| Compound | Space group | Case | lab value | Theory | Remark | Result |
|---|---|---|---|---|---|---|
| ZrSi2 | Fddd, No. 70 | - | ZrSi2 (Cmcm): band gap 0 eV (metallic, no gap) | PBEsol | - | calculated VBM–CBM gap 0.00 eV |
| TaNbRu5Co | Immm | - | - | r²SCAN | - | N(E) within ~0.4 eV of EF 1.062 states/eV per atom |
| GeSb2STe3 | R3m, No. 160 | - | - | PET-OMat-S (machine-learned potential) | doubtful: it includes the strain energy of another functional's geometry | E_form -0.11 eV atom⁻¹ |
| Cu3Al2 | C2/m, No. 12 | (001) surface, 4.3 Å film | - | MACE-MPA-0 (machine-learned potential) | - | specific surface energy 1.36 J/m2 |
| ThCr2Si2 | I4/mmm, No. 139 | neutral thorium self-interstitial, 25-atom cell | - | r²SCAN | - | N(E) within ~0.4 eV of EF 0.671 states/eV per atom; net spin magnetic moment per cell 0.000 Bohr magnetons; largest atomic spin magnetic moment 1.839 Bohr magnetons |
| Zr3C2N | P-31m, No. 162 | (10-10) surface, 9.7 Å film | - | PBEsol | - | WF 3.31 eV |
| cubic GaAs | - | (110) surface, 4.0 Å film | surface energy 0.76 J/m² (single crystal, (110) face, double cantilever beam) | MACE-MPA-0+D3(BJ) (machine-learned potential) | - | specific surface energy 0.77 J/m2 |
| zinc-blende SiGe | - | (110) surface, 9.9 Å film, hydrogen-capped | - | HSE06@PBE | - | calculated Eg (direct) 1.741 eV |
| Si5CGe4 | Imm2, No. 44 | (100) surface, 7.5 Å film | - | PBE | doubtful: it includes the strain energy of another functional's geometry | specific surface energy 1.00 J/m2 |
| BaSrTi2O6 | Pm, No. 6 | neutral titanium-site vacancy, 30-atom cell | Ba0.5Sr0.5TiO3 (alloy, Pm-3m): optical gap 3.2 eV (film, spin-coated at 8000 rpm on Si(100), annealed 850 C, reflectance Tauc plot) | HSE06 | - | calculated largest gap near EF 1.789 eV; calculated electronic gap between occupied and empty levels 0.000 eV; net spin magnetic moment per cell 4 Bohr magnetons; largest atomic spin magnetic moment 0.655 Bohr magnetons |
| V2InC | P63/mmc, No. 194 | chlorine on the carbon site, under +1.5% of biaxial strain in the (0001) plane (on the ordered crystal's own axes), 25% Cl | - | PBEsol | - | unit cell dimension a 3.029 Å; unit-cell parameter c 14.03 Å; average bond length at the dopant site (6 nearest neighbors) 2.515 Å; relative change in volume per atom 5.382 % |
| 2H-ScCuO2 | P63/mmc | (11-20) surface, 6.4 Å film | - | r²SCAN | - | specific surface energy 1.15 J/m2 |